Calculated properties

| Compound | Space group | System | expt. | Theory | Remark | Surface energy [J/m2] |
|---|---|---|---|---|---|---|
| dinickel boride (Ni2B) | I4/mcm, tetragonal | (101) surface, 6.4 Å thick film | - | DFT (PBEsol) | - | 2.66 |
| VW2Si6 | Immm, orthorhombic | (001) surface, 9.5 Å thick film | - | DFT (PBEsol) | - | 3.04 |
| MnFeAl2 | P4/mmm, tetragonal | (110) surface, 8.1 Å thick film | - | MACE-MPA-0 (machine-learned potential) | - | 1.79 |
| hexagonal lithium peroxide | P63/mmc, hexagonal | (11-20) surface, 4.7 Å thick film | - | PET-OMAD-S (machine-learned potential) | - | 1.00 |
| AgBiAsI | R3m, rhombohedral | (11-20) surface, 10.4 Å thick film | - | DFT (PBE) | doubtful: the cells may differ in a second way, such as a distortion that only some of them made, so their differences needn't come from the stated change | 0.08 |
| MgHgSeTe | P3m1 | (11-20) surface, 4.4 Å film | - | DFT (PBEsol) | - | 0.21 |
| Au2In3Sn | R3m, rhombohedral | (11-20) surface, 7.0 Å thick film | - | PET-OMAD-S (machine-learned potential) | - | 0.64 |
| K2NiF4-type strontium orthotitanate | - | (001) surface, 18.8 Å thick film | - | DFT (PBEsol) | - | 0.72 |
| WMoGe2Si2 | C2/m, monoclinic | (100) surface, 12.0 Å thick film | - | PET-OMat-S (machine-learned potential) | - | 1.62 |
| Cu3Au-type Pt3Zn | - | (111) surface, 11.2 Å thick film | - | r²SCAN+rVV10 | doubtful: it includes the strain energy of another functional's geometry | 1.86 |
| orthorhombic NaO4Cl | Cmcm | (001) surface, 7.1 Å film | - | PET-OMat-S (machine-learned potential) | - | 0.12 |
| LiSn2As2 | R-3m, rhombohedral | (11-20) surface, 4.0 Å thick film | - | DFT (PBEsol) | - | 0.60 |
| pyrite platinum diphosphide | - | (001) surface, 5.7 Å thick film | - | DFT (r2SCAN) | - | 1.33 |
| RhCu2 | I4/mmm, tetragonal | (001) surface, 21.8 Å thick film | - | DFT (PBEsol) | - | 2.22 |
| PbBi | Fm-3m, cubic | (001) surface, 6.4 Å thick film | - | DFT-LDA | doubtful: it includes the strain energy of another functional's geometry | 0.28 |
| TiTaNbC3 | I4mm, tetragonal | (110) surface, 8.9 Å thick film | - | DFT (PBE) | - | 1.46 |
| indium (In) | Im-3m, cubic | (001) surface, 17.2 Å thick film | In (I4/mmm): mean surface energy = 0.63 J/m² (generally measured just below the melting point) | DFT (PBEsol) | doubtful: it includes the strain energy of another functional's geometry | 0.52 |
| rhombohedral Bi | R-3m | (0001) surface, 15.5 Å film | Bi (phase not stated): mean surface energy = 0.55 J/m² (523 K, approximate value) | PBEsol+SOC | doubtful: it includes the strain energy of another functional's geometry | 0.27 |
| Al2CS | R-3m, rhombohedral | (11-20) surface, 8.0 Å thick film | - | DFT (PBEsol) | doubtful: it includes the strain energy of another functional's geometry | 1.74 |
| SrPd2As2 | I4/mmm, tetragonal | (100) surface, 6.5 Å thick film | - | DFT (PBEsol) | - | 0.92 |
| Sc3InN4 | R-3m, rhombohedral | (11-20) surface, 4.8 Å thick film | - | DFT (r2SCAN) | doubtful: it includes the strain energy of another functional's geometry | 2.89 |
| Ta2AsP | Imm2 | (010) surface, 8.6 Å film | - | PET-OMat-S (machine-learned potential) | - | 2.49 |
| TaNbN | P3m1, trigonal | (11-20) surface, 7.8 Å thick film | - | MACE-MPA-0 (machine-learned potential) | - | 2.34 |
| KNa2SbS4 | I-42m | (001) surface, 11.7 Å film | - | DFT (PBE) | - | 0.15 |